First-principles data

- URhGa5 (P4/mmm): PBEsol (remark: without LO-TO splitting) highest phonon wavenumber at q = 0 (without LO–TO splitting) 255 cm^-1
- Mo2RhNi5 (Amm2, No. 38): PET-OMat-S (machine-learned potential) (remark: without LO-TO splitting) highest phonon wavenumber at q = 0 (without LO–TO splitting) 264 cm^-1